First-principles data

formula	system	theory	remark	Gibbs free energy barrier at 25 °C (largest rise from the reactants or any preceding minimum) [kJ mol⁻¹]
the aqueous cleavage of the Si-N bond of Si(NHSiH3)(NH2)2-NH2 (a cluster model of silicon nitride) by HF	3 further explicit waters, etchant at 1 mol/L, an alternative to the lowest path found, associative path	ωB97M-V/C-PCM//B3LYP-D4	this method missed its lab check; ωB97M-V's Si-N barriers are far below those from measured etch rates	24.4